First-principles data

Hf₂Zr₂NbN₅ (hafnium zirconium niobium nitride) (R3̄m) | PET-OMat-S (machine-learned potential) | single-crystal elastic constant C44: 173.3 GPa | Hill-averaged Poisson ratio: 0.275 | v_L (polycrystal): 6.526 km s⁻¹ | S-wave velocity of the polycrystalline material: 3.633 km s⁻¹ | Debye temperature from elastic wave velocities: 530.1 K
Al₂AsSb (R3m), -1.6% biaxial strain in the (0001) plane | PET-OMat-S+D3(BJ) (machine-learned potential) (remark: without LO-TO splitting) | ω_max(Γ): 368 cm-1
MgZnPI (P3m1) | r²SCAN | theoretical E_g (direct): 1.271 eV
K₃B₂Ta₂NbO₁₂ (Amm2) | SevenNet-l3i5 (machine-learned potential) | formation energy from the elements: -2.59 eV/atom
Na₂O₆IBr (Cm) | GGA-PBE | theoretical energy gap: 3.83 eV
TiCoGa₅ intermetallic (P4/mmm), +1% uniaxial strain along [001] | GGA-PBE | lattice parameter a: 4.066 Å | c: 6.569 Å | calculated density: 6.962 g/cc | average nearest-neighbour interatomic distance: 2.542 Å | minimum first-shell coordination distance d_min of Ga: 2.431 Å | maximum first-shell bond length around gallium: 2.875 Å
Mg2SSe (R-3m), +1.2% biaxial strain in the (11-20) plane | PET-OMat-S (machine-learned potential) (remark: without LO-TO splitting) | ω_max(Γ): 333 cm-1
PrBiTe₂Cl₂ (P4mm) | PBE+D3(BJ) | largest single-site spin moment (m_max): 1.942 μB
W3MoO12 (I4mm), -2.4% uniaxial strain along [110], other dimensions held | GGA-PBEsol | axial stress under uniaxial loading (tensile positive): -8.261 GPa
antiperovskite Gd₃AlC, +0.5% biaxial strain in the (001) plane | GGA-PBE | magnetization M: 4.25 μB per atom
zinc-blende GaP (F4̄3m) | GW (G0W0 from PBE) | theoretical energy gap: 2.08 eV [measured: band gap = 2.24 eV (300 K)]
LiCuF₂ (lithium copper fluoride) (P4/mmm) | GGA-PBEsol (remark: doubtful) | near-Fermi-level density of states (DOS, window half-width ≈ 0.2 eV): 0.177 states/eV per atom
In₃GaAlP₅ (indium gallium aluminum phosphide) (R3m) | r²SCAN | atomic volume: 23.5 Å³/atom
Ni₆In₂BiSb (nickel indium bismuth antimonide) (Pmm2), -0.5% biaxial strain in the (100) plane | rSCAN | near-Fermi-level density of states (DOS, window half-width ≈ 0.2 eV): 0.546 states/eV per atom
PbFCl-type PbFBr, on the lattice of PbFCl | PBE0 | theoretical E_g (direct): 4.293 eV
AlNbO4 (P-4m2), at 2 GPa | optB88-vdW | atomic volume: 9.9 Å³/atom
Mn₂FeCo intermetallic (P4/mmm) | TPSS | magnetization M: 1.76 μB per atom
CoAl₃ intermetallic (Pm3̄m) | GGA-PBEsol (remark: doubtful) | mean Fermi velocity ⟨v_F⟩: 5.510 10⁵ m/s
Mn3GeO5 (P-421m) | PBE+U | atomic volume: 12.8 Å³/atom
Pb₂CuCdO₄ (lead copper cadmium oxide) (P4/mmm), at 3 GPa | LDA+U | theoretical energy gap: 0.00 eV
PtPdGeSi (Pmn2₁), +2% uniaxial strain along [001] | GGA-PBEsol | lattice parameter a: 3.534 Å | b: 5.675 Å | c: 6.170 Å | calculated density: 10.79 g/cc | average nearest-neighbour interatomic distance: 2.450 Å | minimum first-shell coordination distance d_min of Pd: 2.480 Å
HfGe₃O₈ (P4̄2m) | GGA-PBEsol | formation energy from the elements: -2.01 eV/atom
Hf₂Zr₄C₃N₃ (C2/m), -2.4% biaxial strain in the (100) plane | GGA-PBE | atomic volume: 12.0 Å³/atom
TiSiC₂ (P3m1) | r²SCAN | formation energy from the elements: -0.29 eV/atom
WMoN2 (Pmm2), -1% biaxial strain in the (100) plane | GGA-PBE | maximum first-shell bond length around nitrogen: 2.212 Å | ε_zz (z normal to the (100) plane): 0.715 %
CaMgB₈ (calcium magnesium boride) (Pmn2₁), -1.5% biaxial strain in the (001) plane | PET-OMat-S (machine-learned potential) | E(ε) − E(0): 4.623 meV atom⁻¹ | average in-plane stress (σ_xx + σ_yy)/2 (tensile > 0): -5.465 GPa
B2 CoAl (Pm-3m), +1.5% uniaxial strain along [001] | WC | near-Fermi-level density of states (DOS, window half-width ≈ 0.2 eV): 0.416 states/eV per atom
Al₄TiC₄ (aluminum titanium carbide) (P3̄m1), on the lattice of Al4ZrC4 | GGA-PBEsol | near-Fermi-level density of states (DOS, window half-width ≈ 0.4 eV): 0.149 states/eV per atom
ZrVCN (P4/mmm) | MACE-MPA-0 (machine-learned potential) (remark: without LO-TO splitting) | ω_max(Γ): 533 cm-1
Al₄NPAs₂ (R3m) | MACE-MPA-0 (machine-learned potential) | bulk modulus: 86 GPa
MgSnO₃ (magnesium tin oxide) (R32), +2.4% uniaxial strain along [11-20] | DFT-LDA | E(ε) − E(0): 4.464 meV atom⁻¹ | axial stress under uniaxial loading (tensile positive): 5.488 GPa
CaHfLi₂Sn₄ intermetallic (P4/mmm), on the lattice of CaHfAg2Sn4 | rev-vdW-DF2 (remark: doubtful) | near-Fermi-level density of states (DOS, window half-width ≈ 0.2 eV): 0.383 states/eV per atom